{"formula": "Al3Ni2", "sg": "P-3m1", "case": "vacancy-assisted Ta migration, substitutional on the Ni site, paired with V_Ni", "xc": "optB86b-vdW on r2SCAN geometries", "remark": "not checked against measurements; may not be converged with the cell's size", "vacancy–solute binding energy, positive for attraction [eV]": 1.32}
{"formula": "ZrSi2", "sg": "Cmcm", "case": "vacancy-assisted Na migration, substitutional on the Si site, bound to V_Si, lattice parameters c < a < b", "xc": "RPBE on r2SCAN geometries", "remark": "not checked against measurements", "vacancy–solute binding energy, positive for attraction [eV]": -0.06}
{"formula": "HfC", "sg": "Fm-3m", "case": "vacancy-assisted Ag migration, substitutional on the Hf site, paired with V_Hf", "xc": "PBEsol on r2SCAN geometries", "remark": "not checked against measurements", "vacancy–solute binding energy, positive for attraction [eV]": 3.56}
{"formula": "TiRu", "sg": "Pm-3m", "case": "vacancy-assisted Cd migration, substitutional on the Ru site, paired with V_Ru", "xc": "optB86b-vdW on r2SCAN geometries", "remark": "not checked against measurements", "vacancy–solute binding energy, positive for attraction [eV]": 0.08}
{"formula": "ZrB2", "sg": "P6/mmm", "case": "vacancy-assisted Bi migration, substitutional on the Zr site, paired with V_Zr", "xc": "RPBE on r2SCAN geometries", "remark": "not checked against measurements; may not be converged with the cell's size", "vacancy–solute binding energy, positive for attraction [eV]": 0.50}
{"formula": "ScAl", "sg": "Pm-3m", "case": "Ir migration by the vacancy mechanism, on Sc's site, paired with a vacancy of Sc", "xc": "optB86b-vdW on r2SCAN geometries", "remark": "not checked against measurements; a lower resting form in this method isn't counted; may not be converged with the cell's size", "vacancy–solute binding energy, positive for attraction [eV]": 0.12}
{"formula": "TaB2", "sg": "P6/mmm", "case": "vacancy-assisted Ag migration, substitutional on the Ta site, paired with V_Ta", "xc": "RPBE on r2SCAN geometries", "remark": "not checked against measurements", "vacancy–solute binding energy, positive for attraction [eV]": 0.12}
{"formula": "ZrN", "sg": "Fm-3m", "case": "vacancy-assisted Sb migration, substitutional on the N site, paired with V_N", "xc": "RPBE on r2SCAN geometries", "remark": "not checked against measurements", "vacancy–solute binding energy, positive for attraction [eV]": 0.17}
{"formula": "Mo3Si", "sg": "Pm-3n", "case": "vacancy-assisted Cu migration, substitutional on the Mo site, paired with V_Mo", "xc": "PBEsol on r2SCAN geometries", "remark": "not checked against measurements", "vacancy–solute binding energy, positive for attraction [eV]": 0.59}
{"formula": "NiSi2", "sg": "Fm-3m", "case": "vacancy-assisted Ir migration, substitutional on the Ni site, paired with V_Ni", "xc": "RPBE on r2SCAN geometries", "remark": "not checked against measurements", "vacancy–solute binding energy, positive for attraction [eV]": 0.00}